* Al3ZrSc12 in P4/mmm: r2SCAN Bader volume averaged over Sc sites 16.8 Å^3, Bader volume averaged over Zr sites 43.0 Å^3, Bader volume averaged over Al sites 37.0 Å^3
* IrRu4Co in Amm2: r2SCAN Bader volume averaged over Co sites 10.5 Å^3, Bader volume averaged over Ru sites 13.5 Å^3, Bader volume averaged over Ir sites 15.0 Å^3
* HoIrSi3 in I4mm: r2SCAN Bader volume averaged over Ho sites 15.7 Å^3, Bader volume averaged over Ir sites 26.4 Å^3, Bader volume averaged over Si sites 14.1 Å^3
* Cu8Ni4La in I4/mmm: r2SCAN Bader volume averaged over La sites 19.1 Å^3, Bader volume averaged over Ni sites 12.1 Å^3, Bader volume averaged over Cu sites 12.5 Å^3
* cubic SnK2Br6: r2SCAN+rVV10 Bader volume averaged over K sites 23.8 Å^3, Bader volume averaged over Sn sites 14.2 Å^3, Bader volume averaged over Br sites 37.9 Å^3
* SnGaCa2 in P2_1/m: r2SCAN Bader volume averaged over Ca sites 16.1 Å^3, Bader volume averaged over Ga sites 36.5 Å^3, Bader volume averaged over Sn sites 44.4 Å^3
* Al3FeY2 in R-3m: r2SCAN Bader volume averaged over Y sites 16.6 Å^3, Bader volume averaged over Fe sites 21.4 Å^3, Bader volume averaged over Al sites 20.7 Å^3
* NpTl2KCl8 in P2/m: r2SCAN+rVV10 Bader volume averaged over K sites 21.5 Å^3, Bader volume averaged over Tl sites 28.7 Å^3, Bader volume averaged over Np sites 18.3 Å^3, Bader volume averaged over Cl sites 34.5 Å^3
* OsLa7Cl12 in R-3: r2SCAN+rVV10 Bader volume averaged over La sites 23.5 Å^3, Bader volume averaged over Os sites 35.5 Å^3, Bader volume averaged over Cl sites 35.1 Å^3
* Al4ZnAg3Ca2 in P-4m2: r2SCAN Bader volume averaged over Ca sites 14.8 Å^3, Bader volume averaged over Ag sites 31.0 Å^3, Bader volume averaged over Zn sites 22.2 Å^3, Bader volume averaged over Al sites 14.7 Å^3
* Rh3Gd5 in P6_3/mcm: r2SCAN Bader volume averaged over Gd sites 20.3 Å^3, Bader volume averaged over Rh sites 29.7 Å^3
* CaNa4Si2Te6 in C2: r2SCAN+rVV10 Bader volume averaged over Na sites 10.3 Å^3, Bader volume averaged over Ca sites 15.0 Å^3, Bader volume averaged over Si sites 15.8 Å^3, Bader volume averaged over Te sites 50.5 Å^3